Simulation summary

According to r2SCAN-D4/SMD//B3LYP-D4 with 12 explicit outer waters, [Sr(H2O)9]²⁺ + C10H12N2O8⁴⁻ ⇌ [Sr(C10H12N2O8)(H2O)3]²⁻ + 6 H2O (aq) (ligand, in any protonation state: ethylenediaminetetraacetate) (remark: the same calculation in ωB97M-V/SMD missed its lab check; the method's mean absolute error on like measurements is 2.9 log units) has a lg K for complex formation at 25 °C of 22.0.
According to ωB97M-V/SMD//B3LYP-D4 with 12 explicit outer waters, the aqueous 1:1 reaction of [Ce(H2O)8]³⁺ with the H2P2O7²⁻ anion yielding [Ce(H2P2O7)(H2O)7]⁺ plus H2O (ligand, in any protonation state: pyrophosphate) (remark: this method missed its lab check; the method's mean absolute error on like measurements is 2.5 log units) has a lg K for complex formation at 25 °C of 4.3 and a standard Gibbs free energy of reaction at 25 °C of -24.5 kJ mol⁻¹.